DFT results

r²SCAN+rVV10 run on β-Si3N4 (0001) surface without adsorbates, surface Si atom (bonded to 3 N, and to C of the adsorbate; 0.2 Å below the adsorbate-free surface's top heavy atom) beside reacted Ta(NMe2)5 (split into C8H23N4Ta (on N and Si), H (on N) and C2H6N (on Si)), coverage 0.67 per nm² (remark: the surface is metastable, as it has a lower form; other products may be lower) finished: Si-N bond length (min) = 1.65 Å, distance from Si to its farthest bonded N neighbor = 1.85 Å, surface–adsorbate Si–C bond length = 1.87 Å